Simulation summary

CaMg6Y (P4/mmm), Zn on the Mg site (Zn_Mg) (site 1 of 2), 1-in-24 replacement; LAK; electronic density of states near the Fermi level (within about 0.4 eV): 0.640 states/eV per atom
Ti2Ru4Ni2AlSi3 (I4mm); DFT (r2SCAN); electronic density of states near the Fermi level (within about 0.4 eV): 0.471 states/eV per atom
La2YNi2B2N3 (I4/mmm); rMS-RPBEl; electronic density of states near the Fermi level (within about 0.4 eV): 0.398 states/eV per atom
ZrTiSe4 (P2/m), Mo substituting for Zr, 1 in 4; DFT-LDA; electronic density of states near the Fermi level (within about 0.4 eV): 0.441 states/eV per atom; net spin magnetic moment per cell: 0.000 Bohr magnetons; largest single-site spin moment (m_max): 0.000 Bohr magnetons